Computed values

Q: What does r2SCAN give for Pd₄La₃ (Cmcm, #63)?
A: The states at the Fermi level per eV per atom of its element (La 5d) is 0.91, the states at the Fermi level per eV per atom of its element (La 4f) is 0.076 and the states at the Fermi level per eV per atom of its element (Pd 4d) is 0.12.

Task: estimate the r2SCAN result for Sr5Zn2 (C2/c).
Answer: formation energy -0.1 eV/atom

Q: What does r²SCAN+rVV10 give for BaPd2GeSe4 (I-42m)?
A: The absorption of a small sphere in water (400 to 700 nm) is 16 μm²/μm³ and the absorption of a small sphere in water (700 to 1350 nm) is 7.3 μm²/μm³.

Q: What does r2SCAN give for CuSc₂ (Pnma, #62)?
A: The mean Bader basin volume (Sc) is 13.5 Å³ and the mean Bader basin volume (Cu) is 31.7 Å³.

Q: What does r2SCAN give for Ca2MgZn4Ga3 (P-4m2)?
A: The formation energy is -0.4 eV/atom.

Q: What does r2SCAN give for MgBaSiS₄ (P2₁/m, #11)?
A: The electron density of states mass is 2.4 m_e, the effective density of conduction states at 300 K is 9.1e+19 per cm³, the distance to the next conduction band is 0.14 eV, the hole mass is 1.2 m_e, the hole density of states mass is 2.4 m_e and the effective density of valence states at 300 K is 9.2e+19 per cm³.

Q: What does r2SCAN give for Co₅Cr (Cm, #8)?
A: The site moments (Cr) is -2.27 μB.

Task: estimate the HSE06 result for Mg₃Tl₄Cl₁₀ (I4/mmm, #139).
Answer: theoretical least direct gap 5.10 eV, theoretical band gap with spin-orbit coupling 4.80 eV and theoretical least direct gap with spin-orbit coupling 4.80 eV

Q: What does r²SCAN+rVV10 give for C₆H₁₈N₄O₄ (P2₁/c, #14)?
A: The elastic constant (C46) is -2.6 GPa.

Task: estimate the r²SCAN+U result for MgMnO(PO4) (Cc).
Answer: elastic constant (C46) -6.5 GPa

Task: estimate the r2SCAN result for Ti₄Sb (Imma, #74).
Answer: log moment slope with log volume 5.90 and hydrostatic bulk modulus 113 GPa

Q: What does r2SCAN give for Dy₂TbK₃O₆ (C2/m, #12)?
A: The electron density of states mass is 1.5 m_e, the effective density of conduction states at 300 K is 4.6e+19 per cm³, the distance to the next conduction band is 0.75 eV, the hole mass is 2.1 m_e, the hole density of states mass is 4.1 m_e and the effective density of valence states at 300 K is 2.1e+20 per cm³.

Q: What does r2SCAN give for GaFe₆Ge (P4/mmm, #123)?
A: The absorption of a small sphere in water (400 to 700 nm) is 16 μm²/μm³ and the absorption of a small sphere in water (700 to 1350 nm) is 6.9 μm²/μm³.

Q: What does r²SCAN+rVV10 give for SnLa₂I₈ (C2/m, #12)?
A: The electron mass (along b) is 1.3 m_e, the electron mass (along c) is 2.1 m_e and the electron mass (normal to the bc plane) is 4.1 m_e.

Q: What does r2SCAN give for Ag₄F₃ (Amm2, #38)?
A: The reflectance (450 nm) is 19 %, the reflectance (550 nm) is 17 %, the reflectance (633 nm) is 30 % and the reflectance (650 nm) is 31 %.

Task: estimate the r2SCAN result for IrRhY₂Si₄ (Amm2, #38).
Answer: interband ε2 (3 eV) 10 and interband ε2 (5 eV) 7.7

Task: estimate the r²SCAN+U result for IrNiLa₂O₆ (P-1, #2).
Answer: net magnetic moment 0.0 μB/atom

Q: What does r²SCAN+rVV10 give for CdHg₂K₂Se₄ (C2/m, #12)?
A: The volume is 28 Å³/atom.

Q: What does r2SCAN give for Sn₄GaAu₃Sr₂ (P-4m2, #115)?
A: The mean Bader charge (Sr) is 1.45 e, the mean Bader charge (Au) is -1.11 e, the mean Bader charge (Ga) is -0.08 e and the mean Bader charge (Sn) is 0.12 e.

Q: What does r²SCAN+U+rVV10 give for Ti₂NaRb₃Cl₉ (Cm, #8)?
A: The magnetisation is 0.089 T.

Task: estimate the r2SCAN result for InTi₂Sb₃ (P-4m2, #115).
Answer: band centre from the Fermi level (filled shells, Sb 5s) -9.38 eV, electrons per atom (filled shells, Sb 5p) 3.5 and band centre from the Fermi level (filled shells, Sb 5p) -3.02 eV

Task: estimate the r2SCAN result for Ru₂TmBa₃O₉ (P6₃/mmc, #194).
Answer: largest spin moment within a sphere without 4f moments 1.36 μB and best other order less best altermagnet -91 meV per magnetic atom

Q: What does HSE06 give for AgK₂CsO (P4/mmm, #123)?
A: The theoretical band gap is 0.9 eV.

Task: estimate the r²SCAN+rVV10 result for BiTl₄F₇ (C2/m, #12).
Answer: electrons per atom (filled shells, Bi 6p) 1.0, band centre from the valence band top (filled shells, Bi 6p) -4.53 eV, electrons per atom (filled shells, F 2p) 5.6 and band centre from the valence band top (filled shells, F 2p) -3.14 eV